| Crystal | Space group | System | measured | Method | Remark | Result |
|---|---|---|---|---|---|---|
| tetragonal Hf1 O6 Ru1 Sr2 | P4/mmm, #123 | - | - | DFT-PBE | - | D_calc 6.846 g/cm3; average distance from each atom to its closest neighbor 2.174 Å; a-axis lattice constant 4.059 Å; unit-cell parameter c 8.108 Å; ⟨d_NN⟩ (Ru site, 4-fold coordination) 2.008 Å |
| alpha-Li2O | - | - | density 2.01 g/cm³ (288 to 293 K), a = 4.61 Å (fluorite) | DFT-PBEsol | - | D_calc 2.058 g/cm3; average distance from each atom to its closest neighbor 1.986 Å; a-axis lattice constant 4.585 Å; ⟨d_NN⟩ (Li site, 4-fold coordination) 1.986 Å |
| rhombohedral Al2 Se2 Te1 | R3m, #160 | - | - | PBE+D3(BJ) | - | D_calc 4.962 g/cm3; average distance from each atom to its closest neighbor 2.596 Å; a-axis lattice constant 3.732 Å; unit-cell parameter c 28.26 Å; ⟨d_NN⟩ (Al site, 6-fold coordination) 2.659 Å |
| SiS2 | P6222 | - | SiS2 (orthorhombic, Ibam): density 2.04 g/cm³ | DFT-PBEsol | - | D_calc 1.960 g/cm3; average distance from each atom to its closest neighbor 2.143 Å; a-axis lattice constant 6.263 Å; unit-cell parameter c 6.899 Å; ⟨d_NN⟩ (S site, 2-fold coordination) 2.143 Å |
| Na2CdSnSe4 | I-42m | - | - | DFT-PBEsol | - | D_calc 5.012 g/cm3; average distance from each atom to its closest neighbor 2.730 Å; a-axis lattice constant 7.616 Å; unit-cell parameter c 6.774 Å; ⟨d_NN⟩ (Se site, 2-fold coordination) 2.617 Å |
| cubic F6 K1 Na1 V1 | F-43m, #216 | +1% biaxial strain in the (001) plane | - | DFT-PBEsol | - | D_calc 2.667 g/cm3; average distance from each atom to its closest neighbor 2.017 Å; shortest Na–neighbor distance in the first coordination shell 2.246 Å; largest Na–ligand distance in the first coordination shell 2.296 Å; ε_zz (z normal to the (001) plane) -0.388 % |
| rhombohedral Al1 Ga2 Lu1 O6 | R3, #146 | - | - | DFT-PBE | - | D_calc 7.014 g/cm3; average distance from each atom to its closest neighbor 1.949 Å; a-axis lattice constant 5.150 Å; unit-cell parameter c 13.53 Å; ⟨d_NN⟩ (Lu site, 6-fold coordination) 2.210 Å |
| trigonal Pt2 S1 Se3 | P3m1, #156 | - | - | PBE+D3(BJ) | - | D_calc 9.556 g/cm3; average distance from each atom to its closest neighbor 2.489 Å; a-axis lattice constant 3.723 Å; unit-cell parameter c 19.09 Å |
| rhombohedral Ni1 Rh1 | R-3m, #166 | - | - | DFT-PBEsol | doubtful | D_calc 10.94 g/cm3 |
| VTi3Si2Ge2 | Pm | - | - | DFT-r2SCAN | - | D_calc 5.506 g/cm3; average distance from each atom to its closest neighbor 2.495 Å; a-axis lattice constant 4.985 Å; b-axis length 3.660 Å; unit-cell parameter c 6.547 Å; interaxial angle β in the conventional cell 90.55 deg |
| NbZr2GeO8 | P-4m2 | - | - | DFT-PBE | - | D_calc 5.844 g/cm3; average distance from each atom to its closest neighbor 2.010 Å; a-axis lattice constant 3.560 Å; unit-cell parameter c 10.67 Å; ⟨d_NN⟩ (Ge site, 4-fold coordination) 2.001 Å |
| trigonal Re2 S1 Se3 | P3m1, #156 | - | - | PBE+D3(BJ) | - | D_calc 9.673 g/cm3; average distance from each atom to its closest neighbor 2.480 Å; a-axis lattice constant 3.172 Å; unit-cell parameter c 12.64 Å; ⟨d_NN⟩ (Re site, 6-fold coordination) 2.500 Å |
| monoclinic Co1 Fe3 Pt8 | P2/m, #10 | - | - | DFT (LDA) | not the ground state | D_calc 18.08 g/cm3; average distance from each atom to its closest neighbor 2.625 Å; a-axis lattice constant 5.372 Å; b-axis length 3.790 Å; unit-cell parameter c 8.485 Å; interaxial angle β in the conventional cell 108.2 deg |
| tetragonal Cd1 O4 Sn3 | P4mm, #99 | - | - | rev-vdW-DF2 | - | D_calc 6.129 g/cm3; average distance from each atom to its closest neighbor 2.230 Å; a-axis lattice constant 3.920 Å; unit-cell parameter c 9.391 Å; ⟨d_NN⟩ (Cd site, 4-fold coordination) 2.206 Å |
| Ga2PSb | P3m1 | - | - | DFT-PBE | - | D_calc 4.801 g/cm3; average distance from each atom to its closest neighbor 2.470 Å; a-axis lattice constant 4.131 Å; unit-cell parameter c 6.836 Å; ⟨d_NN⟩ (Ga site, 4-fold coordination) 2.545 Å |
| cubic Se4 V2 Zn1 | Fd-3m, #227 | - | - | DFT-PBE | - | D_calc 5.342 g/cm3; average distance from each atom to its closest neighbor 2.491 Å; a-axis lattice constant 10.63 Å; ⟨d_NN⟩ (V site, 6-fold coordination) 2.570 Å |
| tetragonal Al1 As2 Tl1 | P4/mmm, #123 | - | - | DFT-PBEsol | - | D_calc 7.474 g/cm3; average distance from each atom to its closest neighbor 2.789 Å; a-axis lattice constant 3.504 Å; unit-cell parameter c 6.898 Å; ⟨d_NN⟩ (Al site, 8-fold coordination) 2.784 Å |
| hexagonal Hf3 N8 Si3 | P-6, #174 | - | - | DFT-PBE | - | D_calc 6.279 g/cm3; average distance from each atom to its closest neighbor 1.843 Å; unit-cell parameter c 3.176 Å |
| cubic I3 Pb1 Tl1 | Pm-3m, #221 | - | I3 Pb1 Tl1 (Cmcm): density 6.44 g/cm³ (X-ray density from unit cell) | DFT-PBEsol | - | D_calc 5.618 g/cm3; average distance from each atom to its closest neighbor 3.337 Å; a-axis lattice constant 6.164 Å; ⟨d_NN⟩ (Tl site, 12-fold coordination) 4.358 Å |
| rhombohedral N8 Sn3 Zr3 | R-3m, #166 | - | - | DFT-PBEsol | - | D_calc 6.574 g/cm3; average distance from each atom to its closest neighbor 2.111 Å; a-axis lattice constant 6.404 Å; unit-cell parameter c 15.82 Å; average Zr-site bond length (first coordination sphere) 2.139 Å |
| orthorhombic B7 Ga1 P8 | Pmm2, #25 | - | - | r²SCAN+D3(BJ) | - | D_calc 2.379 g/cm3; average distance from each atom to its closest neighbor 1.878 Å; a-axis lattice constant 3.273 Å; b-axis length 14.65 Å; unit-cell parameter c 5.723 Å; ⟨d_NN⟩ (Ga site, 3-fold coordination) 2.042 Å |
| cubic Si2 Sn1 | Fm-3m, #225 | - | - | DFT-PBEsol | - | D_calc 4.292 g/cm3; average distance from each atom to its closest neighbor 2.801 Å; a-axis lattice constant 6.468 Å; shortest Sn nearest-neighbor distance 2.801 Å |
| Sr2Ti2P2OF2 | I4/mmm | - | - | DFT-r2SCAN | - | D_calc 4.183 g/cm3; average distance from each atom to its closest neighbor 2.347 Å; a-axis lattice constant 4.006 Å; unit-cell parameter c 19.14 Å; ⟨d_NN⟩ (P site, 4-fold coordination) 2.624 Å |
| hexagonal Co3 Ge2 Nb3 Si1 | P-6, #174 | - | - | DFT-PBEsol | - | D_calc 8.529 g/cm3; average distance from each atom to its closest neighbor 2.438 Å; a-axis lattice constant 6.206 Å; unit-cell parameter c 3.671 Å; ⟨d_NN⟩ (Nb site, 7-fold coordination) 2.652 Å |